Computed values

At the HSE06 on r2SCAN geometries level, an O atom (neighbours Ga at 1.85 Å (which has 4 O), Ga at 1.95 Å (5 O), In at 2.13 Å (3 O); 2.87 Å from the defect) at an O vacancy (charge +1; the missing O was bonded to 1 In and 2 Ga; nearest metals In at 2.1 Å, Ga at 2.2 Å, Ga at 2.4 Å, Ga at 2.8 Å and Ga at 2.8 Å) in amorphous In-Ga oxide (In:Ga = 1:5) (remark: not checked against measurements; a learned potential made the glass; this form is never the stable one in HSE06) shows an isotropic ¹⁷O hyperfine coupling of -120 MHz, a principal ¹⁷O hyperfine value (smallest in size) of -106 MHz, a principal ¹⁷O hyperfine value (middle in size) of -106 MHz and a principal ¹⁷O hyperfine value (largest in size) of -147 MHz. According to PBEsol ΔSCF on r2SCAN geometries, an O atom (bonded to 2 Hf at 2.08 to 2.10 Å and 2 Mo at 2.15 to 2.23 Å; 2.9 Å from the defect's centre; 1.8 Å into the monoclinic HfO2(010) from the electrode's outer plane) at N on O's site (1.4 Å outside the electrode's outer plane) in a stack of monoclinic HfO₂(010) between molybdenum(110) electrodes (remark: atoms' shifts narrowly missed their lab check; one small model of the interface; the oxide's binding energies are probably too high) has a core-level O 1s binding energy (from the Fermi level, calibrated to one measured line) of 531.08 eV. According to PBEsol ΔSCF on HSE06 geometries, an O atom (bonded to 2 Si at 1.62 to 1.65 Å with an angle of 134°; 3.0 Å from the defect's centre; 1.3 Å into the amorphous SiO2 from the interface) at a Si dangling bond (backed by three Si, a centre of the Pb family) with B in place of the Si (charge 0; 1.2 Å into the Si from the interface) in a stack of SiO₂-covered Si(001) (model #3) (remark: atoms' shifts narrowly missed their lab check; one small model of the interface) has a core-level O 1s binding-energy shift (relative to the mean line inside the amorphous SiO2 without the defect) of -0.89 eV, an initial-state part of the O 1s shift (relative to the mean line inside the amorphous SiO2 without the defect) of -0.06 eV and a final-state (screening) part of the O 1s shift (relative to the mean line inside the amorphous SiO2 without the defect) of -0.83 eV. According to DD-r2SCAN, the Al_Si–Pt_Si complex in Si-I (net spin 0 μB at charge +1 and 1 μB at charge 0) (remark: such values missed their lab check) has an emission width at 0 K (hole capture at charge 0) of 0.09 eV. According to RPBE at r2SCAN's lattice, the Be_In–N_P complex in ZB InP (charge +2, Cs symmetry, local vibrational mode: the highest of 9 found about its light atoms, shared by the defect's Be and N) has a harmonic wavenumber (64-site cell, one k-point) of 1065 cm-1. At the r2SCAN-D4/SMD//B3LYP-D4 level, wet-etch cleavage of the Si-C bond of Si(OH)₃-C₆H₅ by OH⁻ in water (cluster stand-in for an as-deposited or plasma-exposed low-k film) (3 further explicit waters, etchant at 1 mol/L, associative path) (remark: this method missed its lab check; B3LYP-D4 and ωB97M-V disagree, so the saddle may be misplaced) shows a Gibbs energy barrier at 25 °C (largest rise from the reactants or any minimum reached first) of 118.6 kJ/mol and a log10 of the Eyring rate per bond in s⁻¹ (25 °C, 1 mol/L of etchant) of -8.0. At the transition-state theory on ωB97M-V//r2SCAN+rVV10 level, the reaction SiCl3* → SiCl2* + Cl* (further dissociation; following Si2Cl6 → SiCl3* + SiCl3*; the grafted Si is bonded to one O of the surface; SiCl3 = trichlorosilyl) on bare monoclinic HfO2(-111) (1.31 nm² cell) (remark: not checked against measurements) shows a log10 of the rate constant of crossing the barrier in s⁻¹ (100 °C) of 0.8, a log10 of the rate constant of crossing the barrier in s⁻¹ (200 °C) of 3.2, a log10 of the rate constant of crossing the barrier in s⁻¹ (300 °C) of 4.7 and a log10 of the rate constant of crossing the barrier in s⁻¹ (400 °C) of 5.8. According to LAK on r2SCAN geometries, a Ga atom (bonded to 4 O at 1.83 to 1.88 Å) (the lower in coupling of 2 such) in amorphous Ga-Zn oxide (Ga:Zn = 2:1) (defect-free, quenched sample 8) (remark: such values missed their lab check; a learned potential made the glass) has a quadrupole coupling C_Q of ⁷¹Ga of 9.8 MHz. At the PBEsol on HSE06 geometries level, the N_O–N_O complex in rutile GeO₂ (#136) (charge +1, spin 1/2, about C1 symmetry, nucleus: N with 1 N at 1.44 Å and 3 Ge at 1.92 to 2.08 Å, part of the defect, 1.44 Å from the atom with the most spin) (remark: this charge is never the stable one) shows an isotropic ¹⁴N hyperfine coupling a of -0.32 MHz, an axial ¹⁴N hyperfine coupling b (A∥ = a + 2b) of 7.12 MHz, a quadrupole coupling eQVzz/h of ¹⁴N of 3.97 MHz and a net spin on the atom (in its Voronoi cell) of 0.128 electrons. According to ωB97X-D3(BJ), the gas-phase abstraction Ru(MeCp)2 + OH → Ru(cyclo[C(CH2)CHCHCHCH])(MeCp) + H2O has a C-H distance (reacting bond in the first reactant) of 1.10 Å, a C-H Mayer bond order (reacting bond in the first reactant) of 0.96, a Hirshfeld charge on the Ru in the first reactant of 0.30 e and a Hirshfeld charge on the C at the reaction site in the first reactant of -0.11 e. At the HSE06 on r2SCAN geometries level, an O atom (bonded to 1 In, 2 Ga and 1 Zn; 2.93 Å from the defect) at an O vacancy with one H 3.6 Å away (charge -1; as H on metal; the missing O was bonded to 1 Ga and 3 Zn; the metals nearest to the vacant site are Zn at 1.2 Å, Ga at 1.6 Å, Zn at 2.4 Å, Ga at 3.0 Å and Ga at 3.5 Å) in non-crystalline In–Ga–Zn oxide with [In]:[Ga]:[Zn] = 1:3:2 (remark: such values missed their lab check; a learned potential made the glass; metals trap two of the electrons, and in HSE06 such forms are almost never as stable as charge +1) shows a quadrupole coupling C_Q of ¹⁷O of -2.50 MHz. At the rev-vdW-DF2//r2SCAN+rVV10 level, the reaction Zr(HCOO)* + 3 F* → Zr vacancy + ZrF3(HCOO)(g) at a top Zr atom (originally bonded to 6 F; already out on the surface, 6.4 Å from its lattice site) on fluorinated m-ZrO₂(-111) with 18.0 F/nm² (in a rebuilt form of the surface, 1.33 nm² cell) (remark: not checked against measurements; includes a rearrangement of the surface; the surface has many rebuilt forms, and lower ones may exist; the surface is metastable, as it has a lower form) shows a desorption energy of the etch product of 2.38 eV. At the r2SCAN ΔSCF on r2SCAN+rVV10 geometries level, a Cl atom (bonded to 2 Zn of the surface) of reacted BCl3 (split into BCl2 (on O) and Cl (on Zn)) on fluorinated w-ZnO(10-10), 11.9 F nm⁻² (coverage 0.75 per nm²) (remark: its lab check passed, but had no case like this; the surface is metastable, as it has a lower form; other products may be lower) shows a core-level Cl 2p3/2 binding energy (from the vacuum level of the adsorbate-free surface, calibrated to one measured line) of 205.74 eV. According to DFT (PBEsol), diffusion of the pair of substitutional B and a vacancy on Si sites along the (101) twin boundary in MnP-type NiSi (remark: not checked against measurements) has a segregation energy from the same defect in bulk NiSi (negative if bound) of -0.06 eV. At the LAK on r2SCAN geometries level, an O atom (neighbours Ga at 1.81 Å (which has 4 O), Zn at 1.93 Å (4 O), Ga at 2.21 Å (5 O); 2.85 Å from the defect) at interstitial H (charge -1; as H on metal; nearest metals Zn at 1.6 Å, Zn at 1.7 Å, Ga at 2.7 Å, Zn at 3.0 Å and Ga at 3.5 Å) in amorphous Ga-Zn-O with Ga:Zn = 1:2 (remark: such values missed their lab check; a learned potential made the glass; usually not the lowest form at this charge; includes a lasting rearrangement of the glass) shows a quadrupole coupling C_Q of ¹⁷O of -4.99 MHz and a field-gradient asymmetry η of 0.77. At the r2SCAN meta-GGA level, substitutional P on the Si site at the C core of the basal 90° Shockley partial dislocation in SiC (#186) (4H polytype, Burgers vector 1/3⟨1-100⟩, line along ⟨11-20⟩, glide plane (0001), core structure: glide set, with the single-period reconstruction, one defect per 12.3 Å of line) (remark: this method missed its lab check in Si; the clean core has a lower form, which was corrected for) shows a binding energy to the dislocation (positive if they attract, charge +1) of 0.30 eV. At the r2SCAN+rVV10 level, the reaction SbH2* → SbH* + H* (decomposition of an adsorbed fragment; the group's H moves to a surface Ge atom that is two bonds from its site, and its Sb atom bonds to a surface Ge atom that is two bonds from its site) at the two atoms of one dimer (Ge-SbH2 and Ge-H) on (001)-(2×1) surface of Ge, clean away from the reaction site (2.56 nm² cell) shows a length of the new H-Ge bond in the product of 1.55 Å and a length of the new Sb-Ge bond in the product of 2.77 Å. According to r2SCAN on r2SCAN+rVV10 geometries, a surface Mo atom (bonded to 10 Mo, and to F and S of the adsorbate; level with the adsorbate-free surface's top heavy atom; one of 3 alike) beside reacted SF4 (split into S (on Mo) and 4 × F (on Mo)) on bare Mo(110) (coverage 0.89 per nm²) (remark: other products may be lower) has a Bader charge of Mo (ground state) of 0.37 e, a Bader charge of Mo (with the core hole, counting its charge) of -0.06 e and a range of the initial-state Mo 3d5/2 shifts over the like atoms (highest less lowest) of 0.12 eV. At the rev-vdW-DF2 level, the band of the Si-N stretch of NH2 bonded to Si (mixed with the motion of the slab's own bonds; the lower in wavenumber of 2 such; one mode per cell) at the reacting site after the step Ru(dmbd)(CO)3 → Ru(dmbd)(CO)2* + CO (dmbd = 2,3-dimethylbutadiene) on β-phase Si₃N₄ (0001) surface with areal densities of 6.0 NH₂/nm² and 6.0 NH/nm² (1.5 nm² cell) (remark: such values missed their lab check in r2SCAN+rVV10; the product may have lower forms) shows a harmonic wavenumber of 779 cm-1. At the transition-state theory on r2SCAN+rVV10 with PBEsol's prefactor level, an individual Au adatom at the Ti(0001) B-step with triangular microfacets (remark: this method missed its lab check on barriers; the prefactor is assumed, and may be tenfold off) shows a rate per path of descending the step by exchange (25 °C) of 2.1e+07 s⁻¹, a rate per path of descending the step by exchange (100 °C) of 2e+08 s⁻¹, a rate per path of descending the step by exchange (250 °C) of 2.6e+09 s⁻¹ and a rate per path of descending the step by exchange (400 °C) of 1.1e+10 s⁻¹. At the r2SCAN+rVV10 level, the band of the Si-O stretch of OH bonded to Hf and Si (one mode per cell) at the reacting site after the step Hf-O-H* + Hf(NMe2)4 → Hf-O-Hf(NMe2)3* + HNMe2 (earlier: HfCl4 binds at O-H and loses Cl as HCl, then H2O replaces the grafted group's Cl with OH, releasing HCl (three times)) on α-cristobalite SiO₂(101) surface with 4.9 single silanol groups per nm² (1.6 nm² cell) (remark: such values missed their lab check in r2SCAN+rVV10; the product may have lower forms) shows a harmonic wavenumber of 862 cm-1 and a harmonic wavenumber with D in place of H of 873 cm-1. At the ωB97M-V/SMD//B3LYP-D4 level, Ge–Si oxidation by HO₂⁻(aq) in SiGe modeled as the Ge(OH)F₂-SiH₃ cluster (3 further explicit waters, etchant at 1 mol/L, multistep oxidation) (remark: this method missed its lab check; ωB97M-V's barriers for Ge and SiGe are far above those from measured etch rates) shows a Gibbs energy barrier at 25 °C (largest rise from the reactants or any minimum reached first, even off the path) of 84.5 kJ/mol and a log10 of the Eyring rate per bond in s⁻¹ (25 °C, 1 mol/L of etchant) of -2.0. According to HSE06 ΔSCF on r2SCAN geometries, the Cl_O–Hᵢ complex in Cu₂O (#224) (charge 0, atom: Cl with 5 Cu at 2.19 to 2.77 Å, part of the defect) (remark: such values missed their lab check, which had only other elements) has a core-level Cl 2p binding-energy shift (relative to Cl on O's site at charge +1) of -3.53 eV. According to DFT (PBEsol), W at the Σ13 (431)[-111] symmetric tilt grain boundary in fcc Cu (one solute atom per 0.98 nm²) (remark: only its sign in r2SCAN was checked against measurements) has a Rice-Wang change in the work of separation per solute atom (negative if embrittling) (solute left where the cleavage finds it) of 1.04 eV. According to optB88-vdW//rev-vdW-DF2, adsorbed Al(CH₃)₂ on the Al-terminated γ-phase TiAl(110) slab with a preadsorbed I coverage of 7.3 nm⁻² (1.37 nm² cell) (remark: the same calculation in rev-vdW-DF2 missed its lab check on clean surfaces; the surface itself rearranges; the layer rearranges into a lower form than its reference; an adsorbed state may be short-lived; the layer has a lower arrangement that the search missed; the search may have missed a lower arrangement of the layer; may include a further rebuilding of the surface; it binds differently on the clean surface) has a change in adsorption energy from the clean surface (positive if weaker) of 0.23 eV. At the LAK ΔSCF on r2SCAN geometries level, a metal with a share of the trapped electrons at an O vacancy (charge 0) in non-crystalline InGaZnO₄ formed by cooling at 3 kelvin per picosecond (remark: not checked against measurements; a learned potential made the glass; some sites may ionize in a larger cell; some sites include a lasting rearrangement of the glass) shows a core-level In 3d binding-energy shift (relative to its element's mean in the defect-free film, mean over the 9 sites where it's bonded to 5 O) of -0.36 eV. At the ωB97M-V/SMD//B3LYP-D4 with 12 explicit outer waters level, aqueous [Cu(NH2OH)3(H2O)3]²⁺ (octahedral, doublet, ligand bound by 1 O on N and 2 amine N, protonated at O on N ×2 and amine N; ligand, in any protonation state: hydroxylamine) shows a total intrinsic atomic orbital charge on the outer waters of 0.31 e. According to LC-ωPBE-D3(BJ)/SMD//B3LYP-D4, Ge-Si bond oxidation in an aqueous medium with H₂SO₅ as the oxidizing agent (SiGe represented by a GeH₂(OH)-SiH₃ cluster) (3 further explicit waters, etchant at 1 mol/L, its parts already together, multistep oxidation) (remark: this method missed its lab check; ωB97M-V's barriers for Ge and SiGe are far above those from measured etch rates) has a Gibbs energy barrier at 25 °C (largest rise from the reactants or any minimum reached first) of 99.3 kJ/mol and a log10 of the Eyring rate per bond in s⁻¹ (25 °C, 1 mol/L of preassociated etchant) of -4.6. At the PBEsol ΔSCF on HSE06 geometries level, a Si atom (bonded to 2 O at 1.59 to 1.67 Å, 1 C at 2.02 Å and 1 Si at 2.63 Å; 1.4 Å from the defect's centre; 1.5 Å into the amorphous SiO2 from the interface at the C face (000-1) of 4H-SiC) at an O vacancy (charge 0; 2.5 Å into the amorphous SiO2 from the interface at the C face (000-1) of 4H-SiC) in a stack of 4H-SiC slab with SiO₂-covered polar surfaces (remark: atoms' shifts narrowly missed their lab check; one small model of the interface; the frozen core made Si's shifts 12% too large in test molecules; includes this model's interface dipole) shows a core-level Si 2p binding-energy shift (relative to the mean line inside the 4H-SiC without the defect) of 1.40 eV, an initial-state part of the Si 2p shift (relative to the mean line inside the 4H-SiC without the defect) of 0.98 eV and a final-state (screening) part of the Si 2p shift (relative to the mean line inside the 4H-SiC without the defect) of 0.42 eV. At the DFT (PBEsol) level, the band of the skeletal bend at C bonded to O and Ru (mixed with the skeletal bend at Ru bonded to C and 9 Ru; 2 modes per cell) at the reacting site after the step Ni(CO)4 → Ni(CO)3* + CO* on Ru(0001) (clean) (1.0 nm² cell) (remark: not checked against measurements; the product may have lower forms) shows an infrared intensity (per cell, field normal to the surface) of 0.0 km/mol. According to DD-PBE0 on r2SCAN geometries, an Ni atom inserted into amorphous Hf₂Si₂O₅N₂ (charge +1, Fermi level at mid-gap, mean over cells' lowest sites) (remark: not checked against measurements; a learned potential made the glass) has a solution energy (against a free Ni atom) of -2.97 eV. According to r2SCAN+rVV10 + harmonic transition-state theory on rescaled rev-vdW-DF2 geometries and vibrations, outward diffusion of P at the Si-terminated IrSi(011) surface (axes b < a < c, 1.3 P atoms/nm², from its most stable site 2.15 to 4.3 Å deep to that up to 2.15 Å deep) (remark: not checked against measurements; a whole plane shifted sideways, so it may depend on the slab's size; the saddle leads to a state with a displaced host atom) has a log10 of the rate constant in s⁻¹ (200 °C) of 3.3, a log10 of the rate constant in s⁻¹ (300 °C) of 5.0 and a log10 of the rate constant in s⁻¹ (400 °C) of 6.2.